Formula, Space group, Case, Functional, Remark, Result
Ba2WO3F4, #9, "oxygen-site arsenic (site 3 of 3), 1 out of 12", PBEsol, -, total magnetic moment per cell 1 Bohr magnetons; max. atomic spin moment m_s 0.391 Bohr magnetons
PbN3Cl, #11, "neutral nitrogen vacancy (site 1 of 3), supercell of 40 atoms", r²SCAN+rVV10, -, total magnetic moment per cell 1 Bohr magnetons; max. atomic spin moment m_s 0.151 Bohr magnetons
RbK2BiI6, R3, "Sn substituting for Bi, 1 in 4", r²SCAN+rVV10, -, total magnetic moment per cell 1 Bohr magnetons; max. atomic spin moment m_s 0.218 Bohr magnetons
Zr2TiGeO8, C222, "neutral Ti interstitial, 48-atom cell", DD-r²SCANH, -, total magnetic moment per cell 2 Bohr magnetons
tungsten(IV) chloride (WCl4), #12, "neutral chlorine vacancy (site 2 of 3), supercell of 40 atoms", MS-B86bl, -, total magnetic moment per cell 1 Bohr magnetons; max. atomic spin moment m_s 0.355 Bohr magnetons
copper selenophosphate (Cu3PSe4), #31, "copper-site cobalt (site 2 of 2), 1 out of 12", PBEsol, -, total magnetic moment per cell 2.001 Bohr magnetons; max. atomic spin moment m_s 1.484 Bohr magnetons
wurtzite-stannite Cu2HgSiS4, -, "mercury-site manganese, 1 out of 4", BEEF-vdW, -, total magnetic moment per cell 5.002 Bohr magnetons; max. atomic spin moment m_s 4.265 Bohr magnetons
Cu2CoTi3S8, R-3m, "P substituting for S (next to 1 Cu and 3 Ti), 1 in 16", HSE06, -, total magnetic moment per cell 0.902 Bohr magnetons; max. atomic spin moment m_s 0.274 Bohr magnetons
HfZr2VTe8, #10, "neutral tellurium vacancy (site 2 of 4), supercell of 24 atoms", HSE06+D3(BJ), -, total magnetic moment per cell 4.752 Bohr magnetons; max. atomic spin moment m_s 2.043 Bohr magnetons
Rb2PtC4N4, #15, "carbon-site boron (site 2 of 2), 1 out of 16", WC, -, total magnetic moment per cell 0.998 Bohr magnetons; max. atomic spin moment m_s 0.612 Bohr magnetons
Na3InSb2, P21/c, "Sn substituting for Sb (site 3 of 4), 1 in 16", r2SCAN, -, total magnetic moment per cell 1 Bohr magnetons; max. atomic spin moment m_s 0.267 Bohr magnetons
LiNbO3-type zinc metagermanate, #161, "zinc-site gold, 1 out of 8", PBEsol, -, total magnetic moment per cell 1 Bohr magnetons; max. atomic spin moment m_s 0.470 Bohr magnetons
Ga4As3Sb, #121, "neutral antimony vacancy, supercell of 40 atoms", PBEsol, "doubtful: the moment doesn't fit the electron count, so bands are partly filled on this k-mesh", total magnetic moment per cell 0.696 Bohr magnetons; max. atomic spin moment m_s 0.039 Bohr magnetons
Sc4NiIn3, #123, "indium-site gallium (site 1 of 2), 1 out of 12", r²SCAN+rVV10, doubtful, total magnetic moment per cell 3.739 Bohr magnetons
NpSi3, #123, "neptunium-site hafnium, 1 out of 8", GAM, doubtful, total magnetic moment per cell 3.366 Bohr magnetons
Lu4Zr3O12, P-1, "V substituting for Zr (site 2 of 2), 1 in 6", r2SCAN, -, total magnetic moment per cell 1 Bohr magnetons; max. atomic spin moment m_s 0.836 Bohr magnetons
PdNiF6, R-3, "Pt substituting for Ni, 1 in 4", r2SCAN, -, total magnetic moment per cell 4 Bohr magnetons; max. atomic spin moment m_s 1.776 Bohr magnetons
In6AlP2As5, #8, "neutral indium-on-phosphorus antisite (next to 4 In), supercell of 42 atoms", BEEF-vdW, "doubtful: the moment doesn't fit the electron count, so bands are partly filled on this k-mesh", total magnetic moment per cell 0.933 Bohr magnetons; max. atomic spin moment m_s 0.119 Bohr magnetons
Zr3GeO8, #121, "germanium-site cobalt, 1 out of 4", GAM, -, total magnetic moment per cell 5 Bohr magnetons; max. atomic spin moment m_s 3.066 Bohr magnetons
Mg5VO6, #12, "oxygen-site nitrogen (site 2 of 2), 1 out of 18", PBEsol, -, total magnetic moment per cell 8 Bohr magnetons; max. atomic spin moment m_s 2.187 Bohr magnetons
Cd3Zn5Se4Te4, #8, "cadmium-site gold (site 1 of 3), 1 out of 9", SOGGA, doubtful, total magnetic moment per cell 0.497 Bohr magnetons; max. atomic spin moment m_s 0.066 Bohr magnetons
Cr2PdTe6, -, "neutral Cr vacancy in a sheet, 36-atom cell", r²SCAN+rVV10, "doubtful: the moment doesn't fit the electron count, so bands are partly filled on this k-mesh", total magnetic moment per cell 18.45 Bohr magnetons; max. atomic spin moment m_s 3.132 Bohr magnetons
ZrGe2O6, C2/c, "Bi substituting for Zr, 1 in 4", r²SCAN+D3(BJ), -, total magnetic moment per cell 1 Bohr magnetons; max. atomic spin moment m_s 0.183 Bohr magnetons
Ba2LaRuO6, #2, "ruthenium-site phosphorus, 1 out of 4", r²SCAN+D3(BJ), not the ground state, total magnetic moment per cell 9 Bohr magnetons; max. atomic spin moment m_s 1.801 Bohr magnetons